Simulation summary

DFT-r2SCAN predicts that K4GeSe4 [P-43n] has an electronic permittivity of 3.67.

r2SCANh gives Tl2MoO4 (thallium(I) molybdate) [C2] an electronic permittivity of 4.09, a lowest optical vibration at Γ of 20 cm⁻¹ and a highest vibration at Γ, with the longitudinal shift of 924 cm⁻¹.